Within DFT-r2SCAN, Sc3B (P-3m1, no. 164) (remark: the magnetic order is undecided) is found to have a maximum local magnetic moment of 0.62 Bohr magnetons, a volume magnetization μ0M of 0.10 T, an abs(P(EF)) of 6 % and an energy advantage of parallel spin alignment over the best alternative arrangement of -2 meV per magnetic atom. Within DFT-r2SCAN, chalcopyrite ZnGeSb2 is found to have an elastic shear modulus of 32 GPa and a Young's modulus of elasticity of 80 GPa.